Calculated properties

When SnSi3O8 (#71) is calculated with HSE06@PBE, the calculated widest gap near the Fermi level is 5.252 eV and the calculated gap between filled and empty levels is 5.252 eV.

When a (010)-oriented InGa2As3 surface (#36) (t_film = 10.6 Å) is calculated with HSE06@PBE, the electron affinity is 3.77 eV.